Computed values

Formula, Symmetry, Case, Theory, Remark, Result
CH3CH2CH2_ads → CH3CH2CH_ads + H_ads on aluminum-terminated Al3Ti(110), -, -, harmonic transition-state theory on optB88-vdW//rev-vdW-DF2, the same calculation in rev-vdW-DF2 missed its lab check on barriers, "log10 of the forward rate constant in s⁻¹ (200 °C) 2.5; log10 of the forward rate constant in s⁻¹ (300 °C) 4.3; log10 of the forward rate constant in s⁻¹ (400 °C) 5.5; log10 of the backward rate constant in s⁻¹ (300 °C, per site at unit coverages) 5.7"
reaction Mo(N(CH3)2)3* → Mo(N(CH3)2)2* + N(CH3)2* on Si-terminated hexagonal MoSi2(10-11), -, -, RPBE//rev-vdW-DF2, the saddle has no imaginary mode on a rigid slab; the top lies below the separated reactants or products, activation barrier from the adsorbed reactant -0.07 eV
diamond cubic Si, Fd-3m, "interstitial Cr, charge +1, spin 5/2, about Td symmetry, nucleus: Si with 4 Si at 2.35 to 2.36 Å, 4.53 Å from the atom with the most spin, mean of 12 alike", HSE06, -, net spin on the atom (in its Voronoi cell) 0.007 electrons; net s spin on the atom (in its PAW sphere) 0.001 electrons; net d spin on the atom (in its PAW sphere) 0.001 electrons
the gas-phase reaction Al(C2H5)2(dmap) → AlH(C2H5)(dmap) + C2H4, -, dmap: 1-dimethylamino-2-propoxide, transition-state theory on ωB97M(2)//PBE0-D3(BJ) with Lindemann falloff, the same calculation in ωB97M-V missed its lab check on main-group rates, "log10 of the rate constant in s⁻¹ (300 °C, in 100 Pa of N2) -6.4"
OH-terminated α-cristobalite SiO2(101) bearing 4.9 single Si–OH groups per square nanometer, -, "surface Si atom (bonded to 3 O, and to O of the adsorbate; 1.9 Å below the adsorbate-free surface's top heavy atom) beside reacted butanal (turned into C4H9O2 (with OH from the slab, on Si)), at a coverage of 0.61/nm²", r2SCAN+rVV10, other products may be lower, shortest bond length Si-O 1.61 Å; longest bond length Si-O 1.62 Å; bond length Si-O (to the adsorbate) 1.61 Å
m-hafnium oxide, -, "substitutional Mg impurity at the Hf site (Mg_Hf), total magnetic moment 1 μB for q = +1 and 0 μB for q = 0", HSE06, "the same atoms are lower as another defect; the host also self-traps holes; from an extrapolated curve; such barriers missed their lab check, and real ones can be far lower", classical capture barrier from the configuration-coordinate curves (hole capture at charge 0) 0.04 eV; Marcus capture barrier (hole capture at charge 0) 0.07 eV
ZrBr4 (solid), -, "molecular crystal, space group Pa-3, 8 formula units per primitive cell, hypothetical packing copied from the Ti analogue", rev-vdW-DF2, "this method missed its lab check on differences between like compounds; melting and decomposition are ignored; may be wrong, to judge by measurements; the real compound may be bridged, and far less volatile; this functional's sublimation energies depend on the pseudopotentials", log10 of the vapor pressure in Pa (-50 °C) -0.2; log10 of the vapor pressure in Pa (0 °C) 2.3; log10 of the vapor pressure in Pa (25 °C) 3.2; log10 of the vapor pressure in Pa (50 °C) 4.0; sublimation temperature at a vapor pressure of 1 Torr 269 K
TiO2 (rutile), -, "(110) film strained 50% of the way to the lattice of RuO2, space group Cmm2, the ideal rutile cell's axes a ≤ b", PBEsol, "the same calculation in r2SCAN+rVV10 missed its lab check; functionals disagree on how polar it is; the cell is polar, so this may be a frozen ferroelectric's response; r2SCAN+rVV10 missed a lab check of how strain shifts anatase's soft mode; undoped rutile TiO2 comes out much too soft", soft-mode frequency along a 113 cm-1; soft-mode frequency along b 113 cm-1; soft-mode frequency along c 125 cm-1; soft-mode share of the ionic permittivity along a 0.63; soft-mode share of the ionic permittivity along b 0.63; soft-mode share of the ionic permittivity along c 0.21